Formula  Case  Method  Remark  Result
the 180° domain wall on (21-30) in wurtzite CuBr  an IDB* with a kink every 2½ cells, whose step moves those kinks  r2SCAN meta-GGA  not checked against measurements; the functionals may have ended in unlike forms of the wall  domain wall formation energy (DWE) 11.6 mJ/m²
the 180° domain wall on (010) in polar orthorhombic (Pca21) Hf0.5Zr0.5O2  with the tetragonal pattern kept and the polar layers shifted by half a cell, cations ordered in planes that alternate along a  r2SCAN meta-GGA  not checked against measurements  domain wall formation energy (DWE) 317.8 mJ/m²; domain-wall migration barrier for a one-step shift of the whole wall, with O staying in its cation tetrahedron 69.7 mJ/m²; change in polarization across the wall, with oxygen staying in its cation tetrahedron 103.9 μC/cm2
180° DW on (010) in o-Hf0.750Zr0.250O2 (Pca21)  with the tetragonal pattern reversed and the polar layers in register, which is locally Pbca, one random arrangement of 168 sites  HSE06 on r²SCAN+rVV10 geometries  not checked against measurements  domain wall formation energy (DWE) -17 mJ/m²; mean barrier for the wall to move one step, held flat, with oxygen staying in its cation tetrahedron 564 mJ/m²